First-principles data

Calculations on the reaction Zr-O-H* + HfCl4 → Zr-O-HfCl3* + HCl (next cycle's ligand exchange; following O-H* + ZrCl4 → O-ZrCl3* + HCl and then O-ZrCl3* + H2O → O-ZrCl2(OH)* + HCl and then O-ZrCl2(OH)* + H2O → O-ZrCl(OH)2* + HCl and then O-ZrCl(OH)2* + H2O → O-Zr(OH)3* + HCl; the grafted Zr is bonded to one O and one OH of the surface) on α-cristobalite SiO2(101) with 4.9 single silanols per nm² (1.63 nm² cell) with HSE06-D3(BJ)//r²SCAN+rVV10 (remark: not checked against measurements) yield an adsorption energy before reaction (negative if bound) of -2.09 eV, a reaction energy with both reactants and products at infinite separation of -0.73 eV, an overall reaction energy at the best site found, separated reactants to separated products of -0.79 eV, a ΔE_rxn from the separated reactants to the adsorbed products, prior to desorption of -0.84 eV and a product desorption energy of 0.12 eV.

With HSE06-D3(BJ)//r²SCAN+rVV10 with a ωB97M-V cluster correction, we obtain for the etch step (*Si)(*SiH)SiF2 + HF(g) → (*SiH)SiF3 + *SiH (HF breaking the Si-Si back bond; once the site has reacted with 1 HF) on Si(110), with one H on each top Si atom (1.25 nm² cell) (remark: not checked against measurements) a reactant adsorption energy (negative if bound) of -0.24 eV and an energy change on forming the product from the separated reactants of -2.03 eV.